[r2SCAN] Si substituting for Co at the coincidence interface of Si-terminated CoSi2(111) with Ru(0001), one antisite atom per 0.86 nm², matched at 7:13 surface cells, rotated by 5.2°, Ru strained by 2% and 2% (remark: not checked against measurements; an idealized interface, with no sites tried inside the Ru): impurity segregation energy at the most favourable site with respect to a substitutional lattice site in bulk CoSi₂ (negative = exothermic) = -0.97 eV